First-principles data

## tetragonal CoIrTi6 in I4/mmm, tetragonal
BEEF-vdW results
magnetic moment: 0.1 μB per atom

## rhombohedral Pd3Rh2Fe2 in R3m, rhombohedral
r²SCAN results
magnetic moment: 1.2 μB per atom

## Cd2Pb3S3Se2 in R-3m
AM05 results
remark: doubtful
electron effective mass: 0.16 electron masses

## Co7Au in Fm-3m
r²SCAN results
remark: doubtful: the cell is unstable against strain in DFT
elastic constant C11: 174.0 GPa
elastic constant C12: 197.6 GPa
elastic constant C44: 125.6 GPa

## Ir2Co3PtAl2 in Pmmm
MACE-MPA-0 (machine-learned potential) results
volume: 13 Å³ per atom

## tetragonal Sn2Cd2STe3 in P4/mmm, tetragonal
r²SCAN results
formation energy: -0.3 eV per atom

## monoclinic TiCdBaSe4 in P2_1/m, monoclinic, biaxially strained by +2% in the (100) plane
M06-2X results
calculated smallest direct gap: 5.001 eV

## rhombohedral In2SnSe4 in R3m, rhombohedral, R3m ordered phase, 30% dissimilar pairs
rev-vdW-DF2 results
density of states within about 0.4 eV of the Fermi level: 0.199 states/eV per atom
energy relative to the R-3m order with 40% unlike pairs: -0.798 meV/atom